DFT results

Crystal; Space group; Case; Functional; Remark; DOS within ~0.4 eV of E_F [states/eV per atom]
C1 Hf1 Mo1 O1; P3m1; point defect Nb_Hf, doped with 25% niobium; WC; -; 0.426
Ir1 O6 W1; P4/mmm; point defect Va_O (q = 0) (next to 2 Ir), 32-site supercell; PBEsol; -; 0.475
Ge1 Si5 W3; Fmm2; point defect In_Si (next to 1 Ge, 4 Si and 5 W), doped with 6.67% indium; r²SCAN+SOC; doubtful; 0.168
Al3 Cu1 Pt1 Ti1; Amm2; -; MS2; -; 0.474